Simulation summary

WC run on BaLaPd2Ga2, thin (11-20)-oriented layer, about 9 Å thick, with Pb for the outermost Ga finished: density of states within about 0.2 eV of the Fermi level = 0.718 states/eV per atom